Calculated properties

Formula	System	Theory	Remark	Electric quadrupole coupling constant C_Q of the O-17 nucleus [MHz]
amorphous InGaZnO4 of low density (4.75 g/cm³)	O atom (bonded to 2 In and 1 Zn; 3.98 Å from the defect) at an O vacancy (charge +2; the missing O was bonded to 2 In, 1 Ga and 1 Zn; nearest metals Ga at 2.1 Å, In at 2.2 Å, In at 2.7 Å, Zn at 2.9 Å and Ga at 3.1 Å)	HSE06 on r2SCAN geometries	such values missed their lab check; a learned potential made the glass; includes a lasting rearrangement of the glass	5.33